O vacancy near the interface of SiO2 on Si3N4 (model 2), 1.3 Å deep in the a-SiO<sub>2</sub> layer measured from interface 1, bonded to 2 Si by r²SCAN (remark: one site in one model; includes a wider rearrangement of the stack; the same calculation in HSE06 missed its lab check) → thermodynamic transition level ε(0/-1) relative to the valence band maximum of amorphous Si<sub>3</sub>N<sub>4</sub> 2.54 eV, thermodynamic transition level ε(-1/-2) relative to the valence band maximum of amorphous Si<sub>3</sub>N<sub>4</sub> 3.20 eV